Simulation summary

[DFT (LDA)] GaAlNP (space group P3m1, No. 156), (112̄0)-oriented surface, 3.5 Å slab: ionisation energy = 5.68 eV
[PBE+D3] Bi₄O₄Cl₃Br (space group Amm2, No. 38), 2D form, number of layers: 2: ionisation energy = 7.32 eV